| Compound | Symmetry | System | Method | Remark | Result |
|---|---|---|---|---|---|
| α-quartz SiO₂ | P3₂21, #154 | interstitial H next to a vacant Si site, net spin 1 μB at charge 0 and 0 μB at charge -1, in a metastable form at charge -1 | DD-r2SCAN | - | trap level Et − Ev (0/-1) 5.80 eV; trap depth Ec − Et (0/-1) 4.78 eV |
| non-crystalline Ga-Zn oxide of metal composition Ga:Zn = 1:1 | - | Zn atom (neighbours O at 1.89, 1.95, 1.99 and 2.06 Å; nearest metal Ga at 2.82 Å), defect-free, quenched sample 8 | HSE06 ΔSCF on r2SCAN geometries | not checked against measurements; a learned potential made the glass | XPS chemical shift ΔEb of the Zn 2p level relative to its mean in the defect-free film 0.05 eV |
| XeF₂ adsorbed on amorphous HfO₂ with 6.7 F per nm² | - | coverage 0.84 per nm², reacted: split into Xe (unbound) and 2 × F (on Hf), 2 Xe-F bonds opened | r2SCAN+rVV10 | not checked against measurements; one small patch, and a learned potential made the glass; the surface is metastable, as it has a lower form; other products may be lower | E_ads for reactive adsorption from the gas phase (negative if exothermic) -2.54 eV |
| A-La₂O₃ | - | vacant O site next to a substitutional Al impurity at the La site, charge -1, spin 1/2, on the O site with 4 La at a mean 2.39 Å, about Cs symmetry, nucleus: La with 7 O at 2.37 to 2.81 Å, 3.91 Å from the atom with the most spin | DD-PBE0 on HSE06 geometries | - | ∫(ρ↑ − ρ↓) dV over the atom's Voronoi cell 0.038 electrons |
| tetragonal (P42/nmc) Hf0.25Zr0.75O2 with Mg on 6.25% of the cation sites and compensating vacancies on 3.12% of the O sites | - | stress-free, one quasi-random Zr23Hf7Mg2O62 cell | r2SCAN+rVV10 | - | Z*(Mg), mean 2.26 e; Z*(Zr), mean 5.33 e; Z*(Hf), mean 5.23 e; Z*(O), mean -2.64 e |
| an extra Nb atom in amorphous Ru46W28N26 | - | relaxed from the largest voids, mean over sites | r²SCAN | not checked against measurements; a learned potential made the glass; the glass settled further at some sites; an estimate, as the glass settled further at some sites | solution energy with respect to elemental bulk Nb -0.83 eV |
| gas-phase reaction RuCl₂(CO)₃ + N₂H₄ → Ru(NH₂NH)Cl(CO)₃ + HCl | - | - | ωB97X-D3(BJ) | - | TS entropy at 298 K and 1 bar relative to separated reactants (singlet pathway, step 1 of 2) -173.9 J/(mol K); ZPE correction to the TS enthalpy relative to the isolated reactants (singlet surface, step 1 of 2) 6.9 kJ mol⁻¹ |
| inward transport of atomic fluorine at the ZrSi₂ (021) facet terminated by silicon | - | axes c < a < b, the most weakly bound atom of an adsorbed layer of 9.8 F atoms/nm² (6 per cell), with the others left on the surface, from its most stable site up to 2.58 Å deep to that 2.58 to 5.16 Å deep | RPBE + harmonic transition-state theory on rescaled rev-vdW-DF2 geometries and vibrations | not checked against measurements; metastable, as a structure with a displaced host atom lies lower; the saddle leads to a state with another adatom moved | common logarithm of the first-order rate constant (s⁻¹) at 200 °C 5.9; common logarithm of the first-order rate constant (s⁻¹) at 300 °C 7.2; common logarithm of the first-order rate constant (s⁻¹) at 400 °C 8.0 |
| bixbyite In₂O₃ | Ia3̄, #206 | substitutional Ti impurity at the In site next to a substitutional Mg impurity at the In site, charge +1, spin 1/2, on the In site with 6 O at a mean 2.18 Å and the In site with 6 O at a mean 2.19 Å, about C1 symmetry, nucleus: Mg with 6 O at 2.07 to 2.48 Å, part of the defect, 2.48 Å from the atom with the most spin | r2SCAN on HSE06 geometries | a lower, rearranged state exists | ²⁵Mg NQCC 7.16 MHz; ∫(ρ↑ − ρ↓) dV over the atom's Voronoi cell -0.002 electrons |
| wurtzite AlN | P63mc | B on Al's site next to interstitial H, net spin 1 μB at charge 0 and 0 μB at charge -1, in a metastable form at charge 0 | r²SCAN | one charge is never the lowest (negative U); such values missed their lab check | energy released on relaxing charge state 0 from the equilibrium geometry of charge state -1 to its own 0.72 eV; SHR in charge state 0, from the geometry of charge state -1 11; effective phonon energy at charge 0, 0/-1 configuration coordinate 59 meV; energy released on relaxing charge state -1 from the equilibrium geometry of charge state 0 to its own 0.81 eV; SHR in charge state -1, from the geometry of charge state 0 11; effective phonon energy at charge -1, 0/-1 configuration coordinate 63 meV |
| gaseous XeF4 | - | name: xenon tetrafluoride | G0W0@ωB97X-D3(BJ)//ωB97X-D3(BJ) | not checked against measurements | binding energy of occupied level 2 counted down from the HOMO, degenerate levels counted once 13.3 eV; binding energy of occupied level 3 counted down from the HOMO, degenerate levels counted once 14.9 eV; binding energy of occupied level 4 counted down from the HOMO, degenerate levels counted once 15.5 eV; binding energy of occupied level 5 counted down from the HOMO, degenerate levels counted once 16.0 eV; binding energy of occupied level 6 counted down from the HOMO, degenerate levels counted once 16.5 eV; binding energy of occupied level 7 counted down from the HOMO, degenerate levels counted once 18.3 eV |
| clean Si(100) surface with the p(2×2) buckled-dimer reconstruction | - | one impact of a neutral 25 eV Ne atom, incident along the normal, on a line that passes 1.79 Å from Si at the top and 0.84 Å from Si 1.4 Å below the top, slab at 0 K | PBEsol on r2SCAN geometries | not checked against measurements; one trajectory, not a mean; too near zero to tell its sign | E_final − E_initial (relaxed slab + outgoing species at rest vs. untouched slab + free projectile) 0.07 eV |
| amorphous In-Zn oxide (In:Zn = 1:1) | - | Zn atom (bonded to 4 O at 1.89 to 1.98 Å), defect-free, quenched sample 7 | HSE06 on r2SCAN geometries | such values missed their lab check; a learned potential made the glass; the sign means little, as η is near 1 | C_Q (e²qQ/h) of ⁶⁷Zn -13.8 MHz |
| theta-Al₂O₃ | - | vacant Al site next to a substitutional Zn impurity at the Al site, in the lowest form on its migration path | r²SCAN | the pair may not be bound; a rival form or path lies close; not checked against measurements | lowest eigenvalue of the elastic dipole tensor in charge state -4, with the Fermi level at the VBM (positive for lattice expansion) -5.0 eV; elastic dipole tensor, middle principal component, q = -4, EF at VBM, positive if the defect expands the lattice 9.5 eV; most positive principal value of the elastic dipole tensor for charge state -4, Fermi level pinned at the VBM (positive for an expansive defect) 19.3 eV |
| pristine Cu(111) | - | C atom (bonded to 2 H, N and C; one of 2 alike) of intact adsorbed SiH3(NEt2), coverage 1.14 per nm² | RPBE ΔSCF on r2SCAN+rVV10 geometries | its lab check passed, but had no case like this | C 1s core-level binding energy relative to EF (calibrated against one experimental peak) 285.68 eV |
| oxygen interstitial near the heterointerface of an amorphous HfO₂ film on amorphous InGaZn₄O₇ | - | 0.1 Å into the amorphous InGaZn4O7 from interface 2, bonded to 2 O at charge +2, bonded to 1 Ga + 1 Hf + 1 Zn at charge -2 | HSE06 | one site in one model; this method missed its lab check | isotropic O-17 hyperfine coupling constant of the atom with the largest spin density, charge state -1 -63.3 MHz |
| SiHCl₃ on Si-terminated TaSi₂(101̄2) with 7.9 preadsorbed CH₃ per nm² | - | 1.53 nm² cell | RPBE//rev-vdW-DF2 | the same calculation in rev-vdW-DF2 missed its lab check on clean surfaces; the surface itself rearranges; the layer has a lower arrangement that the search missed | surface binding energy of the adsorbate, Eb (negative if bound) 0.13 eV |
| monoclinic Ga₂O₃ | - | substitutional N impurity at the O site next to a substitutional Ge impurity at the Ga site, charge 0, at a 4-fold site of Ga and a 4-fold site of O, Cs symmetry | RPBE at r2SCAN's lattice | - | N–Ge bond length at the defect 1.789 Å |
| P on Si's site with added H near the interface of nitrided SiO2 on the polar faces of 4H-SiC | - | 5.8 Å into the 4H-SiC from interface 1, the Si face, (0001), of 4H-SiC against nitrided SiO2 | HISS | one site in one model; not checked against measurements | ΔEr for passivation at EF = (Ec + Ev)/2 of 4H-SiC (atoms exchanged with H₂ molecules, negative = exothermic) 2.29 eV |
| initially bare W(110) after adding 14.2 F per nm² | - | one impact of a neutral 15 eV Ar atom, incident along the normal, aimed at a point 0.1 Å from the highest atom, which is F, on a line that passes 0.08 Å from F 1.6 Å above the top and 1.37 Å from W at the top, slab at 0 K, depths below the host's highest atom, negative above it | r2SCAN molecular dynamics | one trajectory, not a mean | Ek(slab) after 1.3 fs 0.00 eV; Ek(slab) after 8.9 fs 0.00 eV; Ek(slab) after 16.6 fs 0.10 eV; Ek(slab) after 24.6 fs 2.88 eV; Ek(slab) after 26.4 fs 4.04 eV; Ek(slab) after 57.4 fs 8.33 eV |
| reaction Ru(C2H5)Cp(CO)2* → Ru(CH3CH)Cp(CO)2* + H* on Ru(10-15) precovered with 11.8 H per nm² | - | 1.69 nm² cell | rev-vdW-DF2 | this method missed its lab check on clean surfaces' barriers; it binds differently on the clean surface | change in transition-state energy from the clean surface, with both energies relative to the gas 0.79 eV |
| initially bare Ir(100), after adsorbing 27.2 F per nm² | - | removal of one surface atom as IrF4(g), 1.18 nm² cell | rev-vdW-DF2//r2SCAN+rVV10 | not checked against measurements; a rebuilt layer, which a real surface needn't reach; an upper bound | ΔE_removal at the most favorable site found, with any ligands drawn from the surface 1.26 eV |
| N impurity replacing O at the 180° DW on (010) in the polar o-phase (Pca2_1) of HfO₂ | - | with the tetragonal pattern kept and the polar layers in register, at -2% biaxial strain across the polar axis, charge -1, defect at (0.25, 0.75, 0.25) of the non-polar parent's cell, 3-fold O site, one defect per 52 Å² of wall | PBEsol on r2SCAN+rVV10 geometries | not checked against measurements; the wall slides freely from some places; the wall is held partway through a step, so it depends on the defects' spacing; uncorrected for its images' field, which can attract the wall | binding energy of the defect to the domain wall, positive for attraction 0.392 eV |